First-principles data

With r2SCAN+U, we obtain for GdFeO3-type O3SmTi a number of electrons in occupied 5d states per Sm atom of 1.2, an occupied Sm 5d band center relative to the valence band maximum of -5.45 eV, a number of electrons in occupied 3d states per Ti atom of 2.1, an occupied Ti 3d band center relative to the valence band maximum of -3.62 eV, a number of electrons in occupied 2p states per O atom of 5.0 and an occupied O 2p band center relative to the valence band maximum of -4.91 eV.